Q: What does DFT-LDA give for the tetragonal (P42/nmc) phase of ZrO2 doped with Ga on 6.25% of cation sites, with 1.56% of the O sites vacant for charge compensation (-2% biaxial strain relative to the polar phase's (111) plane, lowest-energy orientation for this phase, one Zr30Ga2O63 SQS cell) (remark: not checked against measurements)?
A: The minimum pseudocubic lattice parameter is 5.006 Å, the second-longest pseudocubic lattice parameter is 5.015 Å and the pseudocubic long-axis length is 5.120 Å.

Q: What does rev-vdW-DF2//r2SCAN+rVV10 give for H2O adsorbed on a full inhibitor layer of 2,2,6,6-tetramethyl-3,5-heptanedione (enol) (bound by Hthd → C11H19O2* + ½ H2; 1.3 per nm²) on clean W(110) (surface cell area 1.48 nm²) (remark: r2SCAN+rVV10 missed its lab check on layers' densities and losses)?
A: The E_ads of the molecule (negative = bound) is -0.55 eV.

Q: What does rev-vdW-DF2 give for Al(CH3)2* on Mo(110) (remark: some starts fell apart, so it may be short-lived)?
A: The shortest interfacial Al–Mo bond, adsorbate Al to surface Mo is 2.66 Å, the shortest interfacial C–Mo bond, adsorbate C to surface Mo is 2.52 Å, the longest Al-C bond length in the adsorbate is 2.06 Å and the longest C-H bond length in the adsorbate is 1.11 Å.

Q: What does r2SCAN with HSE06 band edges give for titanium at an interstitial site (Ti_i) in A-type La2O3 (remark: a lower state may be missing; less sure for a partly filled d or f shell; r2SCAN misplaces the host's 4f levels; the host's gap may be too narrow)?
A: The transition level ε(+2/+1) measured from the VBM is 3.79 eV and the transition level ε(+2/+1) measured down from the CBM is 1.49 eV.

Q: What does DFT (PBEsol) give for a perovskite cell of 8 SrTiO3 units with 4 of its strontium atoms replaced by barium (one quasi-random cell, (001) film clamped to the lattice of SrMoO3, space group Cc, pseudocubic axes a ≤ b) (remark: not checked against measurements; for one orientation of the dopants)?
A: The cell parameter a is 3.951 Å, the b is 3.951 Å, the cell parameter along the c axis is 3.928 Å, the volume per formula unit is 61.32 Å3, the mean bridging-anion bond angle between neighbouring octahedra is 173.7 ° and the largest departure of a unit-cell angle from 90° is 0.1 °.

Task: estimate the DFT (PBEsol) result for Zn-Zr co-doped wurtzite GaN with 12.5% Zn and 12.5% Zr on the cation sites (cell relaxed to zero stress, single Ga36Zn6Zr6N48 SQS, all units switched together via the layered hexagonal phase) (remark: the same calculation in r2SCAN+rVV10 missed its lab check; real films switch at far lower fields).
Answer: intrinsic coercive field for forward switching, from the steepest slope of the energy path 24.1 MV/cm and backward intrinsic coercive field (maximum-slope estimate from the switching path) 25.6 MV/cm

Q: What does HSE06 hybrid DFT give for P on N's site in beta-Si3N4 (P63/m) (in its lowest form at each charge) (remark: not checked against measurements)?
A: The lowest principal elastic dipole moment at charge 0 (positive sign: defect expands the lattice) is 5.8 eV, the second-largest principal component of the elastic dipole tensor for charge state 0 (positive if the defect expands the lattice) is 20.4 eV and the maximum eigenvalue of the elastic dipole tensor P_ij for q = 0 (positive = expansive) is 27.1 eV.

Task: estimate the transition-state theory on optB88-vdW//r2SCAN+rVV10 result for the reaction RuO4 → RuO3* + O* at a full inhibitor layer of pyridine (bound by pyridine → C5H4N* + ½ H2; 4.5 per nm²), less one molecule per cell, on bare TiN(100) (1.78 nm² cell, gas at 10 Pa) (remark: not checked against measurements; its electronic state is in doubt; with estimated vibrations).
Answer: k_B T² d ln k/dT for the reaction from the adsorbed state at 250 °C 0.40 eV, lg(k/s⁻¹) for the reaction starting from the adsorbed state, 250 °C 9.3, log10 of the reverse rate constant in s⁻¹ at 250 °C 9.8 and log10(r_fwd / s⁻¹) per site at 250 °C, reverse reaction neglected 4.3

Task: estimate the scalar-relativistic PBE0 result for a free pair of neutral yttrium and palladium atoms (head-on impact, CM-frame energies, lowest electronic state obtained) (remark: not checked against measurements).
Answer: closest-approach distance at 1000 eV 0.676 Å and closest-approach distance at 3000 eV 0.4778 Å

Task: estimate the PBE0-D3(BJ)//ωB97X-D3(BJ) result for the gas-phase dissociative ionization e⁻ + GaCl2(dmae) → GaCl2⁺ + dmae + 2 e⁻ (dmae: 2-dimethylaminoethoxo) (remark: not checked against measurements).
Answer: E_th (thermochemical, 0 K) 12.68 eV

Task: estimate the DFT (PBEsol) result for the band of the rock of CH2 bonded to C and Si (the higher in wavenumber of 2 such; one mode per cell) at the reacting site after the step O-H* + Si(nPr)(OMe)3 → O-Si(nPr)(OMe)2* + MeOH on a-SiO2 (4.1 OH/nm²) (1.5 nm² surface cell) (remark: not checked against measurements; one small patch, and a learned potential made the glass; the product may have lower forms; rough, from few k-points).
Answer: IR band intensity per simulation cell (sum over both field directions parallel to the surface) 13 km/mol

Task: estimate the rev-vdW-DF2 result for the band of the rock of CH3 bonded to N (mixed with the rock of CH3 bonded to C; the lower in wavenumber of 2 such; 2 modes per cell) at the reacting site after the step Si-H* + Hf(NEtMe)4 → Si-NEtMe* + HfH(NEtMe)3 on H-saturated Si(100)-2×1 (two H per dimer, one on each Si) (1.2 nm² surface cell) (remark: the product may have lower forms).
Answer: intensity-weighted mean harmonic frequency 1091 cm⁻¹

Task: estimate the r2SCAN+rVV10 result for wurtzite Al0.75Sc0.25N with Si on 6.25% of the cation sites and compensating vacancies on 2.08% of the cation sites ((0001) film at +3% biaxial strain, one quasi-random Al32Sc12Si3N48 cell) (remark: not checked against measurements).
Answer: low-frequency dielectric constant for E ⊥ c, clamped cell 9.80 and c-axis static dielectric constant, strain-clamped 14.63

Q: What does dielectric-dependent range-separated hybrid r2SCAN give for Nb_Mo–H_ad complex in free-standing monolayer 2H-MoTe2 (remark: the same atoms are lower as another defect; such values missed their lab check)?
A: The transition level ε(+1/0) measured from the VBM is 0.10 eV, the transition level ε(+1/0) measured down from the CBM is 1.80 eV and the Fermi-level position of the +1/0 charge-state transition, with the vacuum level as zero is -5.30 eV.

Q: What does LAK on r2SCAN geometries give for an In atom (bonded to 5 O; 3.80 Å from the defect) at interstitial H (charge +1; as a hydroxyl; nearest metals Ga at 2.4 Å, Zn at 2.5 Å, Ga at 3.1 Å, In at 3.2 Å and Zn at 3.7 Å) in a-In–Ga–Zn–O with cation ratio In:Ga:Zn = 3:2:1 (remark: such values missed their lab check, which had only other elements; a learned potential made the glass)?
A: The nuclear quadrupole interaction constant C_Q(¹¹⁵In) is 230 MHz.

Q: What does HSE06 on r2SCAN geometries give for an H atom (of a hydroxyl; nearest O at 0.992 and 1.80 Å; its O has In at 2.19 Å (which has 6 O), In at 2.29 Å (6 O), In at 2.33 Å (6 O)) at interstitial H (charge +1; as a hydroxyl; nearest metals In at 2.7 Å, In at 2.8 Å, In at 2.8 Å, In at 3.0 Å and In at 3.0 Å) in indium gallium oxide (amorphous, 3 In per 1 Ga) (remark: such values missed their lab check, which had only other elements; a learned potential made the glass; includes a lasting rearrangement of the glass)?
A: The ²H C_Q is 0.214 MHz and the quadrupolar asymmetry parameter η_Q is 0.01.

Q: What does rev-vdW-DF2 give for an adlayer of N(CH3)2 on Si-terminated TaSi2(10-12) (1.53 nm² cell) (remark: not checked against measurements; the surface itself rearranges; a forced packing, past saturation; may be far too high, as forms that rebuild the surface were set aside)?
A: The E_f/adsorbate (mean) at 7.9 per nm², gas references CH4, NH3 and H2 is 2.57 eV.

Task: estimate the CCSD(T)//ωB97X-D3(BJ) result for the gas-phase dissociative electron attachment e⁻ + BMe2Et → BMeEt⁻ + CH3 (remark: not checked against measurements).
Answer: E_th (thermochemical, 0 K) 4.13 eV

Q: What does RPBE//rev-vdW-DF2 give for the reaction Rh(cyclo[CCH2CH2CHCHCH2CH2CH])(acac)* → Rh(acac)* + cyclo[CCH2CH2CHCHCH2CH2CH]* on Rh(211) (acac: acetylacetonate) (remark: the barrier may be far too high, as the path may not begin at the reactant's lowest pose; DFT didn't follow the whole path)?
A: The activation energy from the adsorbed reactant is 0.29 eV.

Q: What does HSE06 ΔSCF on r2SCAN geometries give for a pair made of substitutional zinc on the aluminum site and an oxygen vacancy (Zn_Al–V_O) in α-Al2O3 (charge +1, atom: Al with 5 O at 1.79 to 1.94 Å, 2.1 Å from the defect) (remark: such values missed their lab check, which had only other elements)?
A: The E_B(Al 2p) − E_B(Al 2p, perfect crystal) is 0.78 eV.

Q: What does HSE06 on r2SCAN geometries give for an O atom (bonded to 1 Ga and 2 Zn; 3.70 Å from the defect) at an O vacancy holding two H (charge +2; as one H on metal and a hydroxyl; the missing O was bonded to 1 In, 1 Ga and 2 Zn; nearest metals Ga at 1.9 Å, Zn at 2.0 Å, Zn at 2.2 Å, In at 3.1 Å and Ga at 3.5 Å) in a-In–Ga–Zn–O with cation ratio In:Ga:Zn = 1:3:6 (remark: such values missed their lab check; a learned potential made the glass)?
A: The nuclear quadrupole coupling constant C_Q of ¹⁷O is 4.29 MHz.

Q: What does ωB97M-V//ωB97X-D3(BJ) give for the gas-phase ion-pair formation e⁻ + c-C3F6 → C3F5⁺ (SMILES F[C]1C(F)(F)C1(F)F) (rearranged) + F⁻ + e⁻ (parent molecule: hexafluorocyclopropane) (remark: not checked against measurements)?
A: The E_th (thermochemical, 0 K) is 8.20 eV.

Task: estimate the LAK on r2SCAN geometries result for a Zn atom (bonded to 4 O; 3.65 Å from the defect) at an O vacancy holding one H (charge -1; as H on metal; the missing O was bonded to 3 Ga; nearest metals Ga at 1.6 Å, Ga at 1.8 Å, Ga at 2.1 Å, Ga at 3.4 Å and Ga at 3.6 Å) in a-In–Ga–Zn–O with cation ratio In:Ga:Zn = 1:3:2 (remark: such values missed their lab check; a learned potential made the glass; metals trap two of the electrons, and in HSE06 such forms are almost never as stable as charge +1).
Answer: ⁶⁷Zn NMR quadrupolar coupling parameter C_Q 19.6 MHz

Q: What does DD-RSH-CAM give for substitutional silver on the zinc site (Ag_Zn) in wurtzite ZnO?
A: The r_min(Ag–O), charge state q = +1 is 2.09 Å, the Ag off-site displacement, q = +1 is 0.11 Å, the r_min(Ag–O), charge state q = 0 is 2.05 Å, the Ag off-site displacement, q = 0 is 0.02 Å, the r_min(Ag–O), charge state q = -1 is 2.27 Å and the Ag off-site displacement, q = -1 is 0.13 Å.

Task: estimate the HSE06 on r2SCAN+rVV10 geometries result for the antipolar Pbca phase of ZrO2 with Sr substituted on 3.12% of the cation sites and 1.56% of the O sites vacant for charge compensation (-2% biaxial strain relative to the polar phase's (001) plane, lowest-energy orientation for this phase, one Zr31SrO63 SQS cell) (remark: not checked against measurements).
Answer: calculated VBM–CBM gap (counting any defect levels) 5.37 eV

Q: What does scalar-relativistic r2SCAN give for a free pair of neutral lithium and niobium atoms (lowest-energy electronic state found)?
A: The ΔE from the lowest to the next-lowest electronic configuration found at R = 0.35 Å is 0.12 eV, the ΔE from the lowest to the next-lowest electronic configuration found at R = 0.4 Å is 0.13 eV, the ΔE from the lowest to the next-lowest electronic configuration found at R = 0.45 Å is 0.44 eV, the ΔE from the lowest to the next-lowest electronic configuration found at R = 0.5 Å is 0.02 eV, the ΔE from the lowest to the next-lowest electronic configuration found at R = 0.6 Å is 0.66 eV and the ΔE from the lowest to the next-lowest electronic configuration found at R = 0.8 Å is 0.98 eV.

Task: estimate the rev-vdW-DF2 result for (CH3)3CNH2(ads) on Ru(0001) with an initial EtCp coverage of 1.9 per nm² (supercell area of 1.59 nm²) (remark: this method missed its lab check on clean surfaces; the clean surface's cell may differ in width).
Answer: coverage-induced change in adsorption energy from the clean surface (positive if weaker) 0.35 eV

Task: estimate the PBEsol on r2SCAN geometries result for Cu dissolved in Ta2N (P-31m) (rich limits from the elemental reference phases or the onset of spontaneous vacancy formation, neglecting secondary compound phases) (remark: not checked against measurements).
Answer: activation energy for interstitial diffusion at equilibrium under Ta-rich conditions, referenced to the most stable site 3.58 eV and activation energy for interstitial diffusion at equilibrium under N-rich conditions, referenced to the most stable site 5.17 eV

Task: estimate the PBEsol on HSE06 geometries result for a pair made of substitutional carbon on the oxygen site and an oxygen vacancy (C_O–V_O) in bixbyite In2O3 (Ia-3) (charge +1, spin 1/2, about C1 symmetry, nucleus: In with 5 O at 2.18 to 2.26 Å and 1 C at 2.21 Å, 2.21 Å from the atom with the most spin) (remark: this charge is never the stable one; the isotropic part lacks core polarization).
Answer: A_iso(¹¹⁵In) -55.6 MHz and ¹¹⁵In dipolar hyperfine coupling T (A∥ = A_iso + 2T) 7.90 MHz

Q: What does HSE06 on r2SCAN geometries (VASP) give for substitutional N on the C site at the (4,4) quadruple Shockley stacking fault on the (0001) plane in SiC (P63mc) (4H polytype, Zhdanov notation read towards the Si face, charge state +1) (remark: not checked against measurements; uncertain by about 0.01 eV from the potential step across the fault)?
A: The segregation energy (on the site nearest the fault plane, negative if bound, from the bulk's hexagonal site, from the side of the polar fault on which the guest's energy is lower) is 0.125 eV and the segregation energy (on the lowest site near the fault, negative if bound, from the bulk's hexagonal site, from the side of the polar fault on which the guest's energy is lower) is 0.090 eV.

Task: estimate the DFT-LDA result for rock salt AlN with Gd on 8.33% of the cation sites (stress-free, one quasi-random Al44Gd4N48 cell) (remark: not checked against measurements).
Answer: unit-cell parameter a 4.120 Å

Task: estimate the PBEsol ΔSCF on r2SCAN+rVV10 geometries result for a surface Ru atom (bonded to 6 Al and 4 Ru, and to 2 C of the adsorbate; 0.1 Å above the adsorbate-free surface's top heavy atom; one of 2 alike) beside intact adsorbed pyrrole on bare RuAl(110) (coverage 1.00 per nm²) (remark: its lab check passed, but had no case like this; its calibration, in a metal, may not carry over).
Answer: E_B(Ru 3d5/2) (E_F = 0, calibrated to one experimental line) 278.92 eV